* ZrTiO4 (C2), (100) surface, 4.9 Å film: PBEsol specific surface energy 0.78 J m-2
* NiFe (Pmma), (001) surface, 12.9 Å film: PET-OMat-S (machine-learned potential) specific surface energy 2.06 J m-2
* AlGaO₃(11-20) (R3c), 7.3-Å-thick slab: LDA specific surface energy 2.03 J m-2
* YSc₅N₆(100) (C2/m), 14.6-Å-thick slab: PET-OMAD-S (machine-learned potential) specific surface energy 2.90 J m-2
* MgHgZnS₃(11-20) (P3m1), 7.9-Å-thick slab: PET-OMAD-S+D3(BJ) (machine-learned potential) specific surface energy 0.63 J m-2
* Hg2STe (R3m), (11-20) surface, 8.8 Å film: AM05 specific surface energy 0.16 J m-2
* PtSeTe (P3m1), (11-20) surface, 9.8 Å film: optB88-vdW specific surface energy 0.98 J m-2
* hexagonal FeTe (P63/mmc), (11-20) surface, 8.0 Å film: PBEsol specific surface energy 0.95 J m-2
* In₂GaAlAs₄(010) (Cm), 6.2-Å-thick slab: PBEsol specific surface energy 0.66 J m-2
* β-Ge3N4 (P63/m), (0001) surface, 4.6 Å film: PBE+D3 (remark: doubtful: it includes the strain energy of another functional's geometry) specific surface energy 2.19 J m-2
* CoCuSi₂(100) (Pmn2₁), 5.1-Å-thick slab: PET-OMat-S (machine-learned potential) specific surface energy 1.48 J m-2
* rutile vanadium dioxide(001) (P4₂/mnm), 4.3-Å-thick slab: MACE-MPA-0 (machine-learned potential) specific surface energy 1.39 J m-2
* CsRbH₂(11-20) (R-3m), 6.6-Å-thick slab: PET-OMAD-S+D3(BJ) (machine-learned potential) specific surface energy 0.38 J m-2
* L12-ordered CoPd₃(111), 4.5-Å-thick slab: LDA (VWN) (remark: doubtful: it includes the strain energy of another functional's geometry) specific surface energy 1.92 J m-2
* TiNbSi4 (P21/m), (010) surface, 3.6 Å film: PBE (remark: doubtful: it includes the strain energy of another functional's geometry) specific surface energy 1.66 J m-2
* zinc-blende GaN (F-43m), (110) surface, 8.0 Å film: LDA specific surface energy 2.16 J m-2
* ditantalum silicide(101) (I4/mcm), 7.9-Å-thick slab: LDA (remark: doubtful: it includes the strain energy of another functional's geometry) specific surface energy 3.08 J m-2
* InAlO₃(11-20) (R3c), 7.7-Å-thick slab: PBE (remark: doubtful: it includes the strain energy of another functional's geometry) specific surface energy 1.23 J m-2
* Pd₂Au₃(100) (C2/m), 8.1-Å-thick slab: EAM (force field) specific surface energy 1.33 J m-2
* LaCu₂(11-20) (P6/mmm), 6.4-Å-thick slab: PBEsol specific surface energy 1.32 J m-2
* zinc-blende GaP (F-43m), (110) surface, 5.8 Å film: PBEsol specific surface energy 0.94 J m-2 [experiment: surface energy = 0.94 J/m² ((110) face, fracture energy, fracture experiments)]
* InGaAlN₃(11-20) (P3m1), 8.2-Å-thick slab: PBE+D3 (remark: doubtful: it includes the strain energy of another functional's geometry) specific surface energy 1.68 J m-2
* MgZnO2 (P3m1), (11-20) surface, 6.5 Å film: revPBE (remark: doubtful: it includes the strain energy of another functional's geometry) specific surface energy 1.19 J m-2
* gold(111), 4.7-Å-thick slab: PBE specific surface energy 0.71 J m-2 [experiment: Au (Fm-3m): mean surface energy = 1.41 J/m² (at melting point, in vacuum, zero creep)]
* PdNiGeSi(100) (Pmn2₁), 6.9-Å-thick slab: r²SCAN (remark: doubtful: it includes the strain energy of another functional's geometry) specific surface energy 1.52 J m-2
* WGeSi (I4mm), (110) surface, 6.9 Å film: rev-vdW-DF2 (remark: doubtful: it includes the strain energy of another functional's geometry) specific surface energy 2.14 J m-2
* MnFe₆(100) (C2/m), 13.1-Å-thick slab: BLYP (remark: doubtful: it includes the strain energy of another functional's geometry) specific surface energy 2.10 J m-2
* tetragonal silicon disulfide(110) (I-42d), 11.4-Å-thick slab: PBE specific surface energy 0.56 J m-2
* CrB-type SrSi (Cmcm), (001) surface, 12.1 Å film: PBE specific surface energy 0.59 J m-2
* sodium zinc antimonide(100) (P4/nmm), 4.4-Å-thick slab: r²SCAN specific surface energy 0.40 J m-2
* rock-salt CaSe (Fm-3m), (110) surface, 8.4 Å film: SevenNet-l3i5+D3(BJ) (machine-learned potential) specific surface energy 1.01 J m-2
* Ga₂AlAs₂Sb(100) (Pmn2₁), 8.2-Å-thick slab: SevenNet-l3i5 (machine-learned potential) specific surface energy 0.52 J m-2